According to r2SCAN, MgZn2-type DyTc₂ has a colour CIELAB (L*) of 84, a colour CIELAB (a*) of 1, a colour CIELAB (b*) of 2 and a colour CIELAB (C*) of 2.
According to r2SCAN, Mg4PtSi2 [R-3m] has a colour CIELAB (L*) of 69, a colour CIELAB (a*) of -2, a colour CIELAB (b*) of -6 and a colour CIELAB (C*) of 7.
According to r2SCAN, orthorhombic La₂SnSi₂ [Cmmm] has a colour CIELAB (L*) of 79, a colour CIELAB (a*) of -1, a colour CIELAB (b*) of 9 and a colour CIELAB (C*) of 9.
At the r2SCAN level, cubic HfCoPdGa [F4̄3m] shows a colour CIELAB (L*) of 73, a colour CIELAB (a*) of -4, a colour CIELAB (b*) of 3 and a colour CIELAB (C*) of 5.
At the r2SCAN level, monoclinic Hf₄NiCuP₂ [Pm] shows a colour CIELAB (L*) of 70, a colour CIELAB (a*) of 2, a colour CIELAB (b*) of 0.00 and a colour CIELAB (C*) of 2.
According to r2SCAN, orthorhombic Ba₂PtSi₃ [Fmmm] has a colour CIELAB (L*) of 62, a colour CIELAB (a*) of 8, a colour CIELAB (b*) of -8 and a colour CIELAB (C*) of 12.
According to r2SCAN, orthorhombic Ca₆PtAg₅ [Cmmm] has a colour CIELAB (L*) of 85, a colour CIELAB (a*) of -1, a colour CIELAB (b*) of 17 and a colour CIELAB (C*) of 17.
According to r2SCAN, orthorhombic ScAlGe [Pnma] has a colour CIELAB (L*) of 77, a colour CIELAB (a*) of 1, a colour CIELAB (b*) of 0.00 and a colour CIELAB (C*) of 1.
At the r2SCAN level, hexagonal ordered V₂Ge₀.₅Si₀.₅N [P6̄m2] shows a colour CIELAB (L*) of 77, a colour CIELAB (a*) of 2, a colour CIELAB (b*) of 6 and a colour CIELAB (C*) of 6.
According to r2SCAN, hexagonal Zr₅Al₄ [P6₃/mcm] has a colour CIELAB (L*) of 77, a colour CIELAB (a*) of 1, a colour CIELAB (b*) of 5 and a colour CIELAB (C*) of 5.
According to r²SCAN+rVV10, rhombohedral CaIn₄SnSe₈ [R3m] has a colour CIELAB (L*) of 59, a colour CIELAB (a*) of 0.00, a colour CIELAB (b*) of -6 and a colour CIELAB (C*) of 6.
According to r2SCAN, Ca2Ni4GeSi3 [P-4m2] has a colour CIELAB (L*) of 79, a colour CIELAB (a*) of 2, a colour CIELAB (b*) of 12 and a colour CIELAB (C*) of 12.
According to r2SCAN, cubic SrLaNi₄ [F4̄3m] has a colour CIELAB (L*) of 77, a colour CIELAB (a*) of 4, a colour CIELAB (b*) of -1 and a colour CIELAB (C*) of 4.
According to r2SCAN, tetragonal SrCu₉Al₄ [I4/mcm] has a colour CIELAB (L*) of 82, a colour CIELAB (a*) of 4, a colour CIELAB (b*) of 6 and a colour CIELAB (C*) of 7.
According to r2SCAN, tetragonal Mg₂TaAl₅ [I4/mmm] has a colour CIELAB (L*) of 83, a colour CIELAB (a*) of 1, a colour CIELAB (b*) of 0.00 and a colour CIELAB (C*) of 1.
At the r2SCAN level, orthorhombic Ba₂Au₃Al₅ [Ibam] shows a colour CIELAB (L*) of 80, a colour CIELAB (a*) of 2, a colour CIELAB (b*) of 9 and a colour CIELAB (C*) of 9.
At the r2SCAN level, cubic AgMn₂S₄ [Fd3̄m] shows a colour CIELAB (L*) of 63, a colour CIELAB (a*) of -7, a colour CIELAB (b*) of -4 and a colour CIELAB (C*) of 8.
According to r2SCAN, orthorhombic Mg₂CuZn₂ [Cmc2₁] has a colour CIELAB (L*) of 90, a colour CIELAB (a*) of -1, a colour CIELAB (b*) of 1 and a colour CIELAB (C*) of 1.
According to r2SCAN, monoclinic Sr₃Pd₂Ge₄ [C2/m] has a colour CIELAB (L*) of 72, a colour CIELAB (a*) of -4, a colour CIELAB (b*) of 2 and a colour CIELAB (C*) of 5.
At the r2SCAN level, orthorhombic Fe₅Co₃ [Pmmm] shows a colour CIELAB (L*) of 77, a colour CIELAB (a*) of 1, a colour CIELAB (b*) of 1 and a colour CIELAB (C*) of 1.
According to r2SCAN, orthorhombic RhUS₃ [Pnma] has a colour CIELAB (L*) of 68, a colour CIELAB (a*) of 1, a colour CIELAB (b*) of 2 and a colour CIELAB (C*) of 2.
At the r2SCAN level, MoNi2Au [P4/mmm] shows a colour CIELAB (L*) of 83, a colour CIELAB (a*) of -1, a colour CIELAB (b*) of 1 and a colour CIELAB (C*) of 1.
At the r2SCAN level, tetragonal La₃MgPd₁₂ [P4/mmm] shows a colour CIELAB (L*) of 75, a colour CIELAB (a*) of -3, a colour CIELAB (b*) of -2 and a colour CIELAB (C*) of 3.
At the r2SCAN level, trigonal Ni₂Ga [P3̄m1] shows a colour CIELAB (L*) of 79, a colour CIELAB (a*) of 1, a colour CIELAB (b*) of 10 and a colour CIELAB (C*) of 10.